clean Ir(111), surface Ir atom (bonded to 9 Ir, and to Cl of the adsorbate; level with the adsorbate-free surface's top heavy atom; one of 4 alike) beside reacted MoOCl4 (split into Cl3MoO (on Ir) and Cl (on Ir)), coverage 0.98 per nm²; r²SCAN ΔSCF on r²SCAN+rVV10 geometries (remark: its lab check passed, but had no case like this; other products may be lower); core-level Ir 4f7/2 binding energy (from the Fermi level, calibrated to one measured line): 60.47 eV; core-level Ir 4f7/2 binding-energy shift (relative to the substrate's own line): -0.34 eV; initial-state part of the Ir 4f7/2 shift (relative to the substrate's own line): -0.33 eV; final-state (screening) part of the Ir 4f7/2 shift (relative to the substrate's own line): -0.01 eV